First-principles data

formula & space group & case & functional & remark & result \\
\hline
La$_{3}$Al$_{2}$I$_{2}$ & P$\bar{1}$ & neutral Al vacancy defect (9-fold site), periodic cell with 28 atoms & DFT-PBEsol & - & average DOS within approximately ±0.4 eV of the Fermi level 0.768 states/eV per atom \\
CoTeMoO6 & - & neutral Mo vacancy in a sheet, 36-atom cell & r²SCAN+rVV10 & not the ground state & total magnetization of the cell 14 μB; largest local magnetic moment (spin contribution) 2.659 μB \\
Zn$_{7}$S$_{6}$Se & R3m & neutral Zn vacancy defect (site 2 of 7), periodic cell with 42 atoms & DFT-r2SCAN & doubtful: the moment doesn't fit the electron count, so bands are partly filled on this k-mesh & total magnetization of the cell 0.995 μB; largest local magnetic moment (spin contribution) 0.183 μB \\
Ni$_{9}$ZnSi$_{2}$ & P4/mmm & neutral Zn vacancy defect, pure-element reservoirs, 48-atom supercell & r²SCAN+rVV10 & doubtful: it includes the strain energy of another functional's geometry & formation energy 2.58 eV \\
NiSnBi & R-3m & (11-20) surface, 6.4 Å film & DFT-PBEsol & doubtful & average DOS within approximately ±0.2 eV of the Fermi level 0.712 states/eV per atom \\
LaZrNi$_{2}$Ge$_{2}$ & P$\bar{3}$m1 & - & DFT-PBEsol & - & average DOS within approximately ±0.2 eV of the Fermi level 0.593 states/eV per atom; G$_{VRH}$ 61.56 GPa; isotropic Young's modulus in the Voigt–Reuss–Hill (VRH) scheme 157.5 GPa; C11 228.0 GPa; C12 81.12 GPa; C13 77.23 GPa \\
L12 Fe$_{3}$Pt & - & substitutional Si impurity at the Pt site, 1-in-8 replacement & rMS-RPBEl & doubtful: it includes the strain energy of another functional's geometry & energy of substitution -0.14 eV \\
MnFe2F8 & I-42m & (101) surface, 4.3 Å film & DFT-r2SCAN & not the ground state & E$_{surf}$ 0.54 J m-2 \\
Rh$_{2}$CoAl$_{4}$ & P4/mmm & - & MS0 & - & average DOS within approximately ±0.4 eV of the Fermi level 0.405 states/eV per atom \\
GaAl3N4 & P-1 & neutral Al vacancy (site 2 of 3), 32-atom cell, from the pure elements & SCAN & doubtful: it includes the strain energy of another functional's geometry & formation energy 7.95 eV \\
TiCr$_{6}$P$_{4}$ & P$\bar{6}$m2 & substitutional As impurity at the P site (6-fold site), with 25% arsenic & DFT-r2SCAN & doubtful & average DOS within approximately ±0.4 eV of the Fermi level 0.621 states/eV per atom; spin polarization near the Fermi level 58.93 %; total magnetization of the cell 5.89 μB; largest local magnetic moment (spin contribution) 3.187 μB \\
In$_{4}$NAs$_{3}$ & P2$_{1}$ & substitutional Pb impurity at the In site (site 2 of 4), 1-in-16 replacement & optB88-vdW & doubtful: it includes the strain energy of another functional's geometry & energy of substitution 0.31 eV \\
V2MoAu & P4/mmm & (110) surface, 11.0 Å film & DFT-HSE06 & - & work function Φ 4.58 eV \\
Ni$_{2}$InTaO$_{6}$ & R3 & substitutional N impurity at the O site (site 1 of 2), 1-in-24 replacement & DFT-PBEsol & - & theoretical energy separation between the highest filled and lowest empty states 0.203 eV \\
Pd$_{3}$Au$_{3}$Cu$_{2}$ & Immm & - & DFT-PBEsol & - & volume 14.6 Å³/atom \\
Zr$_{4}$Zn$_{2}$ON & Amm2 & - & DFT-r2SCAN & - & average DOS within approximately ±0.4 eV of the Fermi level 0.471 states/eV per atom; G$_{VRH}$ 84.89 GPa; isotropic Young's modulus in the Voigt–Reuss–Hill (VRH) scheme 214.2 GPa; ΔE$_{mix}$ vs. Cmcm Zr$_{2}$ZnO and Cmcm Zr$_{2}$ZnN 0.803 meV atom⁻¹; Poisson's ratio (Voigt–Reuss–Hill average) 0.262; polycrystalline longitudinal sound velocity 6.111 km/s \\